DFT results

Within PET-MAD-S 1.6+D3(BJ) (machine-learned potential), a Mg2AsI(11-20) slab [R3m] (8.8 Å film) is found to have a surface formation energy of 0.4 J m⁻².

an In4P2AsSb(0 1 0) slab [Cm] (6.6 Å film) was studied in r2SCAN meta-GGA (remark: doubtful: it includes the strain energy of another functional's geometry), where its surface formation energy equals 0.6 J m⁻².